First-principles data

* BaPtIn3 [P4/nmm]: HSE12s calculated band gap Eg 0.00 eV
* monoclinic HfSn3S5Se3 [Pm, monoclinic], freestanding sheet, 2-layer-thick film: HSE06+D3 calculated band gap Eg 1.10 eV